Formula; Space group; Case; Theory; Lowest optical phonon at the zone centre (negative if imaginary) [cm⁻¹]
La2InGaC2O2; P3m1; -; r²SCAN; 68.07
Sr6IrO; P-31m; -; HSE; 37.62
Co3Pt2Ni3; R3m; -; PET-OMat-S (machine-learned potential); 40.64
Mg₂Ga₂S₂Se₃; P3̄m1; -; rev-vdW-DF2; 30.96
Ag3In2; P-3m1; -; GGA-PBEsol; 55.31
BaCa2Sn4; Immm; -; GGA-PBEsol; 37.06
BeO (beryllium oxide); P4₂/mnm; ε_biax = +1% in the (001) plane, all other strains zero; PET-OMAD-S+D3(BJ) (machine-learned potential); 164.2
LaZnGe; P6₃/mmc; -; GGA-PBEsol; 68.16